Simulation summary

| crystal | method | remark | Allen–Feldman thermal conductivity κAF at T = 100 K [W/mK] | Allen–Feldman thermal conductivity κAF at T = 150 K [W/mK] | Allen–Feldman thermal conductivity κAF at T = 200 K [W/mK] | Allen–Feldman thermal conductivity κAF at T = 250 K [W/mK] | Allen–Feldman thermal conductivity κAF at T = 400 K [W/mK] | Allen–Feldman thermal conductivity κAF at T = 500 K [W/mK] |
|---|---|---|---|---|---|---|---|---|
| amorphous Hf0.64Sc0.28Zr0.08O1.307N0.369 | r2SCAN+rVV10 | a learned potential made the glass; this method failed its lab check; its conductivities tend to be low | 0.407 | 0.570 | 0.693 | 0.782 | 0.923 | 0.966 |